Q: What does r²SCAN give for Sc on B's site in BN (F-43m) (charge 0) (remark: such values missed their lab check)?
A: The initial-state N 1s core-level shift (CLS) in binding energy vs. pristine bulk, mean over 4 atoms 1.9 Å from the defect centre is -1.13 eV and the initial-state N 1s core-level shift (CLS) in binding energy vs. pristine bulk, mean over 4 atoms 3.0 Å from the defect centre is 0.14 eV.

Task: estimate the r²SCAN result for a sulfur-for-nitrogen substitution paired with a sulfur-for-nitrogen substitution in 2H-aluminum nitride (q = 0) (remark: such values missed their lab check).
Answer: N 1s binding energy shift relative to defect-free bulk in the initial-state approximation (single atom 4.5 Å from the defect centre) -0.18 eV and N 1s binding energy shift relative to defect-free bulk in the initial-state approximation (single atom 5.1 Å from the defect centre) 0.46 eV